compound	symmetry	theory	result
cesium vanadium chloride (Cs6VCl8)	#225	r²SCAN+U+rVV10	calculated band gap E_g 2.37 eV
C12H10Br2N2Zn	#2	r²SCAN+rVV10	elastic constant C45 0.3 GPa; elastic constant C46 -2.1 GPa; elastic constant C56 -3.0 GPa